Simulation summary

When Y2Mg3 (P4/mmm) is calculated with r²SCAN, the unscreened plasma energy of free electrons is 2.55 eV, the least unscreened plasma energy over polarisations is 1.99 eV, the lowest plasmon is 11.48 eV, the plasmonic quality −ε1/ε2 at 633 nm is 0.51, the sunlight absorbed by an opaque piece is 36 % and the daylight through a 10 nm film is 29 %.